First-principles data

crystal	symmetry	system	functional	result	observed
La2MgZnN	P4/mmm	-	HSE	DOS near E_F (about ±0.2 eV) 0.572 states/eV per atom	-
tetragonal Pt5InP	P4/mmm, No. 123	on the lattice of Pt5AlP	OFR2	DOS near E_F (about ±0.2 eV) 0.159 states/eV per atom	-
Nb3Ru4Cu	I4/mmm	-	r²SCAN	DOS near E_F (about ±0.2 eV) 0.308 states/eV per atom	-
FeRhNi4	Amm2	-	LDA	DOS near E_F (about ±0.2 eV) 1.125 states/eV per atom; near-E_F spin polarization -36.64 %; largest local spin magnetic moment μ_spin 2.691 μB	-
rhombohedral SiSTe	R-3m, No. 166	+1.5% biaxial strain in the (0001) plane	vdW-DF3-opt2	DOS near E_F (about ±0.2 eV) 0.377 states/eV per atom; strain energy E_s 4.959 meV per atom; average in-plane stress (tensile positive) 2.266 GPa	-
tetragonal YPtAuAg	I-4m2, No. 119	+1% uniaxial strain along [001], other dimensions held	LDA	DOS near E_F (about ±0.2 eV) 0.312 states/eV per atom; avg. Fermi velocity v_F 6.325 10⁵ m/s; strain energy E_s 1.186 meV per atom; uniaxial stress σ (positive in tension) 2.246 GPa	-
tetragonal ordered Si0.75Sn0.25	I4/mmm, No. 139	-	optB88-vdW	DOS near E_F (about ±0.2 eV) 0.498 states/eV per atom; avg. Fermi velocity v_F 13.29 10⁵ m/s	-
tetragonal MgPt6Ga	P4/mmm, No. 123	-	LDA	DOS near E_F (about ±0.2 eV) 0.655 states/eV per atom	-
KAu2	Imma	-	HISS	DOS near E_F (about ±0.2 eV) 0.200 states/eV per atom	-
hexagonal SnSTe	P6_3mc, No. 186	-	rVV10	DOS near E_F (about ±0.2 eV) 0.402 states/eV per atom	-
orthorhombic PdCd	Pnma, No. 62	-	GGA-PBEsol	DOS near E_F (about ±0.2 eV) 0.408 states/eV per atom	-
NiP2	Pnnm	on the lattice of NiAs2	LDA	DOS near E_F (about ±0.2 eV) 0.396 states/eV per atom	-
orthorhombic WRu2Cu	Cmcm, No. 63	-	TM	DOS near E_F (about ±0.2 eV) 0.741 states/eV per atom	-
cubic MgZrPdAl	F-43m, No. 216	-	HSEsol+SOC	DOS near E_F (about ±0.2 eV) 0.370 states/eV per atom; avg. Fermi velocity v_F 6.218 10⁵ m/s	-
rhombohedral TaNb3Mo3Al	R3, No. 146	-	optB86b-vdW	DOS near E_F (about ±0.2 eV) 0.641 states/eV per atom	-
hexagonal LaAlGe	P-6m2, No. 187	-	r²SCAN	DOS near E_F (about ±0.2 eV) 0.218 states/eV per atom	-
tetragonal BaAuZnGa2	I-4m2, No. 119	-	r²SCAN	DOS near E_F (about ±0.2 eV) 0.559 states/eV per atom; free-carrier plasma energy averaged over all directions 4.861 eV; basal-plane Drude plasma energy ħω_p 4.939 eV; Drude plasma frequency for light polarized along c 4.701 eV; direction-averaged ρλ 14.22 10⁻¹⁶ Ω m²; in-plane ρλ product 12.84 10⁻¹⁶ Ω m²	-
cubic HfRhNiSn	F-43m, No. 216	-	LDA	DOS near E_F (about ±0.2 eV) 0.668 states/eV per atom; avg. Fermi velocity v_F 3.438 10⁵ m/s	-
orthorhombic LaYAg2	Amm2, No. 38	-	r²SCAN	DOS near E_F (about ±0.2 eV) 0.907 states/eV per atom; avg. Fermi velocity v_F 2.886 10⁵ m/s; free-carrier plasma energy averaged over all directions 3.204 eV; direction-averaged ρλ 17.39 10⁻¹⁶ Ω m²	-
orthorhombic Mn3Mo	Immm, No. 71	-2.4% biaxial strain in the (001) plane	GGA-PBEsol	DOS near E_F (about ±0.2 eV) 1.519 states/eV per atom; avg. Fermi velocity v_F 2.274 10⁵ m/s; near-E_F spin polarization 50.14 %; largest local spin magnetic moment μ_spin 1.418 μB; strain energy E_s 16.99 meV per atom; average in-plane stress (tensile positive) -9.448 GPa	-
cubic NbAlCo4	F-43m, No. 216	-	LDA	DOS near E_F (about ±0.2 eV) 1.228 states/eV per atom	-
tetragonal CoNi2	I4/mmm, No. 139	-	GGA-PBEsol	DOS near E_F (about ±0.2 eV) 0.991 states/eV per atom; avg. Fermi velocity v_F 3.401 10⁵ m/s; near-E_F spin polarization -68.70 %; Hill shear modulus 121.3 GPa; isotropic Young's modulus in the Voigt–Reuss–Hill (VRH) scheme 310.7 GPa; elastic stiffness coefficient c11 442.8 GPa	-
trigonal MnTe2	P-3m1, No. 164	on the lattice of VTe2	LDA (VWN)	DOS near E_F (about ±0.2 eV) 0.733 states/eV per atom; avg. Fermi velocity v_F 3.808 10⁵ m/s; near-E_F spin polarization -11.45 %; largest local spin magnetic moment μ_spin 2.976 μB	unstrained MnTe2 (pyrite, Pa-3): ordered moment = 5 μB (for Mn)
orthorhombic ordered Sr0.5Ca0.5AgCuSi2	C222, No. 21	-	r²SCAN	DOS near E_F (about ±0.2 eV) 0.291 states/eV per atom	-
monoclinic NbW4Mo	C2/m, No. 12	-1.5% uniaxial strain along [010]	GGA-PBEsol	DOS near E_F (about ±0.2 eV) 0.409 states/eV per atom; strain energy E_s 3.779 meV per atom; uniaxial stress σ (positive in tension) -4.946 GPa	-
tetragonal TiCrN	P4/nmm, No. 129	-	HSE	DOS near E_F (about ±0.2 eV) 0.384 states/eV per atom; Hill shear modulus 165.1 GPa; isotropic Young's modulus in the Voigt–Reuss–Hill (VRH) scheme 417.0 GPa; elastic stiffness coefficient c11 538.7 GPa; elastic stiffness coefficient c12 121.2 GPa; elastic stiffness coefficient c13 221.2 GPa	-
tetragonal RuNiCuAl2	I4mm, No. 107	-	OFR2	DOS near E_F (about ±0.2 eV) 0.441 states/eV per atom	-
cubic ScIrSn	F-43m, No. 216	-	GGA-PBEsol	DOS near E_F (about ±0.2 eV) 1.145 states/eV per atom; avg. Fermi velocity v_F 3.215 10⁵ m/s; Hill shear modulus 37.97 GPa; isotropic Young's modulus in the Voigt–Reuss–Hill (VRH) scheme 103.7 GPa; elastic stiffness coefficient c11 191.1 GPa; elastic stiffness coefficient c12 96.21 GPa	-
monoclinic Au2Al	C2/m, No. 12	-	rVV10	DOS near E_F (about ±0.2 eV) 0.252 states/eV per atom	-
Ag2Cu	I4/mmm	-	WC+SOC	DOS near E_F (about ±0.2 eV) 0.288 states/eV per atom; avg. Fermi velocity v_F 10.43 10⁵ m/s	-
orthorhombic YRhC2	Amm2, No. 38	-	GGA-PBEsol	DOS near E_F (about ±0.2 eV) 0.208 states/eV per atom; Hill shear modulus 78.95 GPa; isotropic Young's modulus in the Voigt–Reuss–Hill (VRH) scheme 204.6 GPa; ν (Hill average) 0.296; longitudinal sound speed in the polycrystalline material 6.278 km/s; shear sound speed (polycrystalline) 3.381 km/s	-
W3V	Cmcm	-	AM05	DOS near E_F (about ±0.2 eV) 0.396 states/eV per atom	-